Relaxed structures from a DFT study of Ge on As's site at the As core of the 90° Shockley partial in BAs (F-43m)

They can include metastable forms and reference structures, such as a clean host or a free molecule. Learned potentials proposed many of the starting structures, and made any amorphous part.

The defect in the dipole's cell (As287B288Ge, charge -1), relaxed in r2SCAN:
576
Lattice="16.5858 -16.6472 0.0114 18.557 16.6472 -0.0169 0 0 13.5337" pbc="T T T"
As 17.329 -14.205 0.023
B 19.241 -13.495 0.023
As 13.287 -11.442 0.016
As 19.154 -11.423 0.016
B 15.239 -10.738 0.018
B 21.071 -10.702 0.011
As 9.281 -8.679 0.016
As 15.204 -8.656 0.013
As 21.042 -8.649 0.008
B 17.162 -7.965 0.013
As 17.181 -5.889 0.013
As 22.989 -5.914 0.002
B 24.935 -5.256 0.019
B 7.256 -5.17 0.009
B 13.264 -5.175 0.008
B 19.144 -5.202 0.009
As 24.966 -3.204 0.023
As 7.19 -3.078 0.002
As 13.343 -3.088 0.009
As 19.227 -3.127 0.01
B 3.214 -2.429 0.024
B 15.357 -2.415 0.009
B 21.197 -2.447 -0.001
As 15.574 -0.341 0.023
B 17.559 0.35 0.004
B 0.987 0.354 0.033
As 17.793 2.422 0.009
As 29.998 2.373 0.015
As 6.492 2.489 0.006
As 12.063 2.553 0.024
B 25.824 3.015 0.031
B 19.783 3.116 0.005
B 31.937 3.127 0.011
B 14 3.177 0.009
As 25.846 5.132 0.015
As 14.076 5.227 0.009
As 19.889 5.191 0.006
B 27.839 5.845 0.003
B 16.02 5.902 0.005
B 21.872 5.874 0.008
As 10.252 7.978 -0.007
As 16.052 7.963 0.006
As 21.905 7.96 0.006
B 12.192 8.636 0.017
B 17.993 8.659 0.003
B 23.874 8.655 0.01
As 12.184 10.673 0.032
As 17.976 10.731 0.001
As 23.858 10.751 0.003
B 14.104 11.374 -0.003
B 19.913 11.432 0.001
As 19.837 13.509 0.001
B 15.941 14.178 -0.006
B 26.911 -2.581 0.105
As 2.989 -0.338 0.065
B 6.742 0.394 0.077
B 11.604 0.57 0.297
As 27.215 -0.582 0.398
B 9.951 0.565 0.991
As 29.486 -0.554 1.547
As 9.327 2.541 1.525
B 10.281 -5.124 1.649
As 10.304 -3.006 1.589
B 7.364 5.969 1.643
As 14.41 -14.215 1.711
B 16.335 -13.501 1.714
As 16.238 -11.428 1.708
As 22.041 -11.396 1.693
B 12.256 -10.783 1.707
B 18.174 -10.73 1.707
As 12.237 -8.671 1.699
As 18.139 -8.659 1.703
As 23.933 -8.648 1.678
B 8.29 -7.963 1.708
B 14.212 -7.969 1.706
B 20.081 -7.961 1.701
B 25.876 -8.002 1.696
As 25.875 -5.973 1.704
As 14.23 -5.874 1.706
As 20.097 -5.897 1.7
As 8.29 -5.838 1.696
B 16.214 -5.194 1.705
B 22.047 -5.218 1.696
As 22.114 -3.151 1.696
As 4.243 -3.102 1.717
As 16.296 -3.114 1.708
B 29.703 -2.581 1.698
B 24.067 -2.491 1.712
B 6.199 -2.365 1.729
B 12.387 -2.353 1.682
B 18.285 -2.427 1.7
As 18.48 -0.353 1.694
As 24.235 -0.408 1.674
B 20.479 0.338 1.665
B 33.235 0.346 1.686
B 14.695 0.364 1.725
As 14.899 2.44 1.703
As 20.743 2.408 1.69
As 3.641 2.455 1.707
B 28.871 2.979 1.703
B 16.862 3.125 1.701
B 22.781 3.073 1.689
B 5.518 3.195 1.688
B 11.178 3.306 1.684
As 28.828 5.118 1.694
As 16.964 5.196 1.698
As 22.858 5.164 1.696
As 11.204 5.309 1.693
B 24.859 5.834 1.715
B 13.143 5.934 1.699
B 18.927 5.89 1.697
As 13.16 7.97 1.706
As 18.965 7.966 1.696
As 24.877 7.954 1.702
B 15.09 8.656 1.698
B 20.923 8.662 1.695
As 15.073 10.711 1.697
As 20.909 10.746 1.694
B 16.994 11.418 1.693
B 22.863 11.457 1.695
As 16.92 13.486 1.687
B 18.83 14.199 1.691
As 18.619 16.291 1.699
B 27.806 -5.32 1.754
As 27.799 -3.291 1.794
As 12.729 -0.283 1.767
B 3.964 0.376 1.769
As 26.737 2.31 1.772
As 6.033 -0.266 1.867
B 26.194 0.278 1.932
As 9.846 -0.237 3.027
B 8.349 3.278 3.248
B 9.405 -2.298 3.29
As 32.281 -0.383 3.346
B 23.305 0.301 3.341
B 30.243 0.306 3.316
As 8.331 5.3 3.313
As 17.334 -14.204 3.405
B 19.243 -13.491 3.407
As 13.282 -11.45 3.397
As 19.153 -11.425 3.398
B 15.237 -10.744 3.398
B 21.073 -10.72 3.392
As 9.279 -8.683 3.398
As 15.204 -8.661 3.396
As 21.039 -8.664 3.39
B 11.25 -7.953 3.386
B 17.162 -7.969 3.395
B 22.971 -7.98 3.377
As 17.182 -5.893 3.394
As 22.974 -5.941 3.386
As 11.257 -5.834 3.369
B 24.916 -5.316 3.391
B 13.253 -5.16 3.398
B 19.144 -5.203 3.392
B 7.308 -5.109 3.397
As 24.929 -3.297 3.396
As 30.641 -3.209 3.407
As 13.31 -3.063 3.407
As 19.225 -3.131 3.389
As 7.297 -2.972 3.392
B 3.197 -2.433 3.401
B 15.341 -2.408 3.404
B 21.189 -2.446 3.386
As 21.35 -0.37 3.37
As 2.972 -0.34 3.416
As 15.553 -0.334 3.441
B 0.996 0.356 3.392
B 11.789 0.396 3.442
B 17.562 0.351 3.409
As 17.797 2.423 3.393
As 23.714 2.361 3.412
As 29.967 2.381 3.376
As 12.026 2.481 3.372
As 6.469 2.558 3.394
B 13.976 3.141 3.391
B 19.79 3.115 3.385
B 31.926 3.116 3.378
As 25.842 5.126 3.432
As 14.064 5.206 3.389
As 19.893 5.193 3.386
B 27.839 5.837 3.394
B 16.012 5.889 3.389
B 21.879 5.878 3.386
B 10.251 5.97 3.377
As 10.252 7.994 3.388
As 16.047 7.954 3.387
As 21.914 7.971 3.385
B 12.195 8.638 3.401
B 17.989 8.654 3.387
B 23.889 8.675 3.389
As 12.189 10.67 3.421
As 17.972 10.726 3.385
As 23.886 10.786 3.383
B 14.103 11.383 3.396
B 19.908 11.427 3.384
As 19.829 13.502 3.381
B 15.939 14.18 3.378
B 26.827 -2.595 3.505
B 25.815 3.005 3.474
B 6.924 0.562 3.694
As 26.514 -0.592 3.807
B 8.569 0.557 4.402
As 24.225 -0.563 4.93
As 9.188 2.522 4.926
As 10.291 -3.005 5.04
B 33.224 0.345 5.049
B 7.372 5.956 5.03
As 14.393 -14.218 5.09
B 16.326 -13.507 5.095
As 16.233 -11.433 5.092
As 22.039 -11.388 5.091
B 12.281 -10.75 5.088
B 18.17 -10.735 5.09
As 12.252 -8.655 5.079
As 18.134 -8.664 5.088
As 23.937 -8.651 5.065
B 8.288 -7.966 5.09
B 14.221 -7.96 5.085
B 20.075 -7.971 5.083
B 25.874 -7.985 5.088
As 25.874 -5.955 5.097
As 14.238 -5.873 5.083
As 20.088 -5.911 5.083
As 8.29 -5.844 5.085
B 27.81 -5.305 5.123
B 16.22 -5.194 5.085
B 22.032 -5.241 5.078
B 10.274 -5.125 5.066
As 22.084 -3.191 5.079
As 4.223 -3.121 5.085
As 16.306 -3.117 5.086
B 24.025 -2.578 5.075
B 29.662 -2.507 5.087
B 6.157 -2.368 5.082
B 18.294 -2.426 5.083
B 12.338 -2.348 5.12
As 18.493 -0.352 5.091
As 29.48 -0.412 5.053
B 20.473 0.345 5.071
B 3.845 0.372 5.121
B 14.577 0.371 5.145
As 14.884 2.439 5.091
As 20.731 2.416 5.082
As 3.638 2.461 5.089
B 16.858 3.12 5.083
B 22.75 3.096 5.083
B 28.953 3.084 5.095
B 5.522 3.215 5.091
B 11.128 3.177 5.059
As 11.176 5.236 5.063
As 16.963 5.195 5.081
As 22.847 5.18 5.083
As 28.878 5.173 5.082
B 13.121 5.899 5.08
B 18.927 5.886 5.079
B 24.845 5.86 5.098
As 13.148 7.948 5.087
As 18.964 7.962 5.078
As 24.871 7.966 5.084
B 15.085 8.637 5.079
B 20.922 8.655 5.078
As 15.074 10.692 5.078
As 20.905 10.738 5.075
B 16.992 11.416 5.075
B 22.856 11.444 5.075
As 16.924 13.489 5.071
B 18.837 14.2 5.073
As 18.632 16.292 5.062
As 27.797 -3.273 5.161
As 5.798 -0.286 5.173
As 12.497 -0.259 5.241
As 26.986 2.345 5.163
B 27.532 0.3 5.325
As 8.675 -0.266 6.405
B 9.135 -2.328 6.665
As 21.429 -0.378 6.729
As 32.354 -0.377 6.749
B 23.477 0.302 6.707
B 30.412 0.301 6.718
As 23.753 2.371 6.745
B 8.346 3.257 6.66
As 8.322 5.284 6.717
As 17.329 -14.205 6.79
B 19.241 -13.495 6.79
As 13.286 -11.443 6.783
As 19.154 -11.423 6.783
B 15.239 -10.738 6.785
B 21.071 -10.703 6.778
As 9.282 -8.678 6.783
As 15.204 -8.656 6.78
As 21.042 -8.649 6.776
B 11.256 -7.963 6.768
B 17.162 -7.966 6.78
B 22.979 -7.962 6.76
As 11.271 -5.855 6.75
As 17.181 -5.889 6.779
As 22.989 -5.914 6.771
B 24.935 -5.257 6.787
B 7.256 -5.169 6.777
B 13.264 -5.175 6.775
B 19.145 -5.202 6.776
As 24.967 -3.205 6.8
As 30.641 -3.225 6.763
As 7.19 -3.078 6.769
As 13.343 -3.088 6.776
As 19.227 -3.128 6.777
B 3.214 -2.429 6.791
B 15.357 -2.415 6.776
B 21.199 -2.449 6.769
As 2.989 -0.338 6.832
As 15.574 -0.341 6.789
B 17.558 0.35 6.771
B 0.987 0.354 6.801
B 6.743 0.394 6.844
As 17.793 2.422 6.776
As 29.995 2.374 6.784
As 6.492 2.488 6.773
As 12.063 2.554 6.791
B 25.825 3.024 6.799
B 19.783 3.116 6.773
B 31.936 3.126 6.777
B 14 3.177 6.776
As 25.846 5.137 6.778
As 14.076 5.227 6.776
As 19.889 5.192 6.773
B 27.839 5.846 6.77
B 10.25 5.947 6.752
B 16.02 5.903 6.773
B 21.872 5.874 6.776
As 10.252 7.978 6.76
As 16.052 7.963 6.773
As 21.905 7.96 6.773
B 12.192 8.635 6.779
B 17.993 8.659 6.77
B 23.874 8.655 6.777
As 12.183 10.672 6.797
As 17.976 10.731 6.768
As 23.858 10.752 6.77
B 14.104 11.373 6.762
B 19.913 11.432 6.768
As 19.837 13.509 6.768
B 15.941 14.178 6.76
B 26.911 -2.581 6.878
B 11.604 0.57 7.064
As 27.203 -0.581 7.179
B 9.951 0.565 7.758
As 29.481 -0.559 8.311
As 9.327 2.541 8.292
As 23.933 -8.648 8.446
B 10.281 -5.124 8.416
As 10.304 -3.006 8.356
B 12.387 -2.353 8.449
B 20.482 0.338 8.437
B 7.363 5.969 8.409
As 14.407 -14.215 8.478
B 16.334 -13.501 8.481
As 16.238 -11.429 8.475
As 22.041 -11.397 8.46
B 12.255 -10.782 8.474
B 18.173 -10.731 8.474
As 12.237 -8.671 8.466
As 18.139 -8.659 8.47
B 8.29 -7.963 8.476
B 14.212 -7.968 8.473
B 20.08 -7.961 8.468
B 25.875 -8.001 8.462
As 25.874 -5.973 8.474
As 14.231 -5.874 8.473
As 20.098 -5.897 8.468
As 8.29 -5.838 8.463
B 27.808 -5.323 8.515
B 16.214 -5.194 8.472
B 22.047 -5.216 8.464
As 4.243 -3.103 8.485
As 16.296 -3.114 8.475
As 22.119 -3.148 8.467
B 29.698 -2.585 8.462
B 24.071 -2.486 8.485
B 6.199 -2.365 8.496
B 18.286 -2.427 8.468
As 18.482 -0.353 8.458
As 24.25 -0.399 8.453
As 12.729 -0.283 8.534
B 33.229 0.345 8.453
B 3.964 0.376 8.536
B 14.695 0.364 8.492
As 26.732 2.316 8.532
As 14.9 2.44 8.47
As 20.744 2.408 8.457
As 3.641 2.455 8.474
B 28.863 2.982 8.47
B 16.863 3.125 8.468
B 22.782 3.073 8.461
B 5.518 3.195 8.455
B 11.178 3.307 8.451
As 28.827 5.119 8.461
As 16.965 5.197 8.465
As 22.858 5.164 8.463
As 11.204 5.31 8.46
B 24.86 5.833 8.483
B 13.142 5.935 8.465
B 18.927 5.89 8.464
As 13.159 7.971 8.472
As 18.965 7.966 8.463
As 24.877 7.954 8.469
B 15.089 8.657 8.464
B 20.924 8.662 8.463
As 15.072 10.712 8.465
As 20.909 10.746 8.462
B 16.993 11.419 8.46
B 22.863 11.457 8.462
As 16.918 13.486 8.454
B 18.828 14.199 8.458
As 18.615 16.291 8.465
As 27.796 -3.299 8.571
As 6.033 -0.266 8.635
B 26.2 0.294 8.706
As 9.846 -0.237 9.794
B 8.349 3.279 10.015
B 22.969 -7.98 10.144
As 11.257 -5.833 10.136
B 9.405 -2.298 10.057
As 21.359 -0.368 10.138
As 32.273 -0.383 10.113
B 23.306 0.294 10.122
B 30.231 0.307 10.087
As 29.961 2.382 10.143
As 12.026 2.482 10.139
B 31.922 3.116 10.144
As 8.331 5.3 10.08
B 10.251 5.971 10.143
As 19.828 13.502 10.148
B 15.936 14.18 10.144
As 17.332 -14.204 10.172
B 19.242 -13.491 10.174
As 13.281 -11.45 10.164
As 19.152 -11.425 10.165
B 15.236 -10.744 10.165
B 21.072 -10.72 10.158
As 9.279 -8.683 10.165
As 15.204 -8.661 10.163
As 21.039 -8.664 10.157
B 11.25 -7.953 10.153
B 17.162 -7.969 10.162
As 17.182 -5.893 10.161
As 22.974 -5.941 10.154
B 24.911 -5.311 10.158
B 13.253 -5.159 10.165
B 19.144 -5.202 10.159
B 7.308 -5.109 10.165
As 24.941 -3.291 10.168
As 30.637 -3.207 10.176
As 13.31 -3.063 10.174
As 19.227 -3.13 10.157
As 7.297 -2.972 10.159
B 3.196 -2.433 10.168
B 15.341 -2.408 10.171
B 21.189 -2.444 10.154
As 2.97 -0.341 10.182
As 15.555 -0.334 10.207
B 0.994 0.356 10.159
B 11.789 0.396 10.209
B 17.565 0.351 10.176
As 17.798 2.423 10.159
As 23.717 2.354 10.18
As 6.469 2.558 10.161
B 25.818 3.004 10.244
B 13.976 3.142 10.158
B 19.791 3.114 10.152
As 25.843 5.123 10.2
As 14.063 5.208 10.156
As 19.894 5.193 10.153
B 27.838 5.838 10.162
B 16.012 5.89 10.156
B 21.88 5.877 10.153
As 10.251 7.995 10.155
As 16.047 7.954 10.154
As 21.914 7.97 10.152
B 12.195 8.639 10.168
B 17.989 8.654 10.154
B 23.89 8.673 10.156
As 12.188 10.67 10.188
As 17.971 10.726 10.151
As 23.886 10.785 10.151
B 14.101 11.384 10.163
B 19.907 11.427 10.151
B 26.833 -2.597 10.265
B 6.924 0.563 10.461
Ge 26.552 -0.585 10.564
B 8.569 0.557 11.168
As 24.281 -0.55 11.7
As 9.188 2.522 11.693
As 12.253 -8.653 11.846
As 23.937 -8.651 11.832
B 20.074 -7.971 11.849
B 22.03 -5.238 11.844
B 10.274 -5.125 11.833
As 22.09 -3.189 11.846
As 10.292 -3.005 11.807
B 24.02 -2.565 11.838
B 6.157 -2.368 11.849
B 18.294 -2.426 11.85
As 29.473 -0.407 11.831
B 20.475 0.343 11.839
B 33.221 0.344 11.816
As 20.732 2.415 11.849
B 16.859 3.12 11.849
B 22.751 3.094 11.849
B 11.128 3.177 11.826
As 11.175 5.236 11.83
As 16.963 5.195 11.848
As 22.848 5.177 11.85
As 28.88 5.175 11.849
B 13.121 5.9 11.848
B 18.927 5.886 11.845
B 7.371 5.956 11.797
As 18.964 7.962 11.845
B 15.085 8.638 11.846
B 20.922 8.655 11.845
As 15.073 10.693 11.845
As 20.905 10.738 11.841
B 16.991 11.416 11.842
B 22.856 11.444 11.841
As 16.922 13.489 11.838
B 18.835 14.2 11.84
As 18.63 16.292 11.828
As 14.392 -14.219 11.857
B 16.325 -13.508 11.862
As 16.232 -11.433 11.859
As 22.038 -11.388 11.858
B 12.281 -10.748 11.855
B 18.169 -10.736 11.857
As 18.134 -8.665 11.854
B 8.288 -7.967 11.857
B 14.222 -7.959 11.852
B 25.874 -7.984 11.855
As 25.874 -5.953 11.862
As 14.239 -5.872 11.85
As 20.088 -5.911 11.85
As 8.29 -5.845 11.852
B 27.813 -5.306 11.895
B 16.22 -5.193 11.852
As 27.794 -3.277 11.916
As 4.223 -3.121 11.852
As 16.306 -3.117 11.853
B 29.657 -2.504 11.856
B 12.338 -2.348 11.887
As 18.496 -0.352 11.858
As 5.798 -0.286 11.939
B 3.845 0.372 11.887
B 14.578 0.371 11.912
As 26.992 2.342 11.936
As 14.885 2.439 11.858
As 3.637 2.461 11.855
B 28.952 3.089 11.863
B 5.521 3.215 11.858
B 24.846 5.857 11.866
As 13.147 7.95 11.855
As 24.871 7.964 11.852
As 12.498 -0.259 12.008
B 27.531 0.315 12.104
As 8.675 -0.266 13.172
B 9.135 -2.328 13.431
B 8.346 3.257 13.427
B 11.255 -7.963 13.535
B 22.979 -7.962 13.527
As 11.271 -5.855 13.518
As 30.64 -3.224 13.529
As 21.431 -0.374 13.501
As 32.358 -0.377 13.519
B 23.47 0.29 13.451
B 30.42 0.302 13.488
As 23.751 2.363 13.51
As 8.322 5.284 13.483
B 10.25 5.948 13.519
